Simulation summary

La₈Pd₅Au (space group I4̄) was studied in r²SCAN, where its field gradient Vzz (Au) equals -21.8 ×10²¹ V/m², its field gradient's asymmetry (Au) equals 0.00, its quadrupole coupling size (Au) equals 288 MHz and its highest NQR line (Au) equals 144 MHz. Within r²SCAN, BaPt₂Ge (space group Pmmn) is found to have a daylight through a 10 nm film of 33 %. Within r²SCAN, CaAuCdIn (space group Cmc2₁) is found to have a field gradient Vzz (Au) of 16.4 ×10²¹ V/m² and a field gradient's asymmetry (Au) of 0.09. An aluminum interstitial (Alᵢ) in AuAlSe₂ (space group Ibam) was studied in HSE, where its transition level above valence band (+2/+1) equals 0.00 eV, its transition level below conduction band (+2/+1) equals 2.03 eV, its transition level above valence band (+1/0) equals 0.87 eV, its transition level below conduction band (+1/0) equals 1.16 eV, its transition level above valence band (0/-1) equals 1.06 eV and its transition level below conduction band (0/-1) equals 0.97 eV. Ge/Al₀.₃₁₂₅Ga₀.₆₈₇₅P₀.₆₂₅Sb₀.₃₇₅ grown on Ge(110) was studied in HSE06 + SOC (remark: this method failed a lab check: barrier for electrons), where its electron barrier from the first layer into the second equals 0.165 eV. Sr₅C₄S (space group Cm) was studied in r2SCAN+rVV10, where its field gradient Vzz (S) equals 1.44 ×10²¹ V/m², its field gradient's asymmetry (S) equals 0.87, its quadrupole coupling size (S) equals 2.41 MHz and its highest NQR line (S) equals 1.35 MHz. Within r2SCAN+rVV10 with HSE06 band edges, orthorhombic perovskite-structured YAlO₃(010) with a Sn(100) overlayer is found to have an electron barrier of 3.20 eV. Within r²SCAN, Rb₃K₂UO₆ (space group C2/m) is found to have a nearest neighbours (U–O) of 2.07 Å, a nearest neighbours (K–O) of 2.75 Å and a nearest neighbours (Rb–O) of 2.77 Å.